{"formula": "Rh3Si2Te4", "sg": "Pbca, #61", "xc": "r2SCAN+rVV10", "crystal density [g/cc]": 8.00, "formation energy ΔEcp relative to the most competing phases [meV/atom]": 151, "cohesion energy [eV atom⁻¹]": 4.52, "total density of states (TDOS) at EF [per eV per atom]": 0.55}
{"formula": "BaBr2·2H2O", "sg": "P4/nmm", "xc": "r²SCAN", "crystal density [g/cc]": 3.57, "formation energy ΔEcp relative to the most competing phases [meV/atom]": 43, "cohesion energy [eV atom⁻¹]": 3.72, "lab value": "BaBr2(H2O)2 (C2/c): density = 3.7 g/cm³ (298 K)"}
{"formula": "YAgTe2", "sg": "P3m1, #156", "xc": "r²SCAN", "crystal density [g/cc]": 5.87, "formation energy ΔEcp relative to the most competing phases [meV/atom]": 20, "cohesion energy [eV atom⁻¹]": 3.96, "lab value": "density = 6.6 g/cm³ (trigonal, CuScS2 type, X-ray)"}
{"formula": "Sr8Mn8O21", "sg": "P2/m", "xc": "r2SCANh", "crystal density [g/cc]": 5.48}
{"formula": "PdPt4SnP", "sg": "P4/mmm", "xc": "r²SCAN", "crystal density [g/cc]": 15.58, "formation energy ΔEcp relative to the most competing phases [meV/atom]": 5, "cohesion energy [eV atom⁻¹]": 5.24, "total density of states (TDOS) at EF [per eV per atom]": 0.32}
{"formula": "ThOs", "sg": "Cmcm", "xc": "r2SCAN+rVV10", "crystal density [g/cc]": 15.44, "cohesion energy [eV atom⁻¹]": 7.77, "total density of states (TDOS) at EF [per eV per atom]": 0.38}
{"formula": "BaMgCu4", "sg": "P6/mmm, #191", "xc": "PBE", "crystal density [g/cc]": 5.75, "formation energy ΔEcp relative to the most competing phases [meV/atom]": 50, "cohesion energy [eV atom⁻¹]": 2.97, "total density of states (TDOS) at EF [per eV per atom]": 0.46}
{"formula": "ThTeF2", "sg": "Pmc2_1, #26", "xc": "r2SCAN+D4", "crystal density [g/cc]": 7.14}